Computed values

According to HSE06, Al3Ru (No. 136) has a calculated band gap of 0.48 eV.